{"formula": "C1 N2 Ta1 V2", "sg": "Cm, No. 8", "xc": "PET-OMat-S (machine-learned potential)", "volume per atom [Å3/atom]": 9.7}
{"formula": "Al3 Ga1 N3 Sb1", "sg": "Cm, No. 8", "xc": "DFT (r2SCAN)", "volume per atom [Å3/atom]": 15.8}
{"formula": "Br5 K2 Mo1 O1", "sg": "I4mm, No. 107", "xc": "DFT (r2SCAN)", "E_f [eV/atom]": -1.58}
{"formula": "Al1 As1 O4", "sg": "F-43m, No. 216", "xc": "DFT-PBEsol", "remark": "without LO-TO splitting", "top zone-centre optical mode [1/cm]": 1075}